Task: estimate the DFT (r2SCAN) result for Ga2GeY (P4/mmm).
Answer: (ρλ)_max (worst transport axis) 10.2 ×10⁻¹⁶ Ω m²

Task: estimate the DFT (r2SCAN) result for Mg2Zn2In (Cmmm).
Answer: (ρλ)_max (worst transport axis) 10.0 ×10⁻¹⁶ Ω m²

Q: What does r2SCAN+rVV10 give for Ge2PTe3Y6 (C2/m)?
A: The (ρλ)_max (worst transport axis) is 48.9 ×10⁻¹⁶ Ω m².

Task: estimate the DFT (r2SCAN) result for La8RuZn2 (C2/m).
Answer: (ρλ)_max (worst transport axis) 24.3 ×10⁻¹⁶ Ω m²

Task: estimate the DFT (r2SCAN) result for AuCa2Rh4Sb3 (P-4m2).
Answer: (ρλ)_max (worst transport axis) 22.3 ×10⁻¹⁶ Ω m²

Task: estimate the r2SCAN+rVV10 result for Cu2Sb2Se5 (C2/m).
Answer: (ρλ)_max (worst transport axis) 59.7 ×10⁻¹⁶ Ω m²

Q: What does DFT (r2SCAN) give for Mg3ZnSn3 (Cmmm)?
A: The (ρλ)_max (worst transport axis) is 12.7 ×10⁻¹⁶ Ω m².

Task: estimate the DFT (r2SCAN) result for CoPtCu (P4/nmm).
Answer: (ρλ)_max (worst transport axis) 13.0 ×10⁻¹⁶ Ω m² and transport spin polarisation 45 %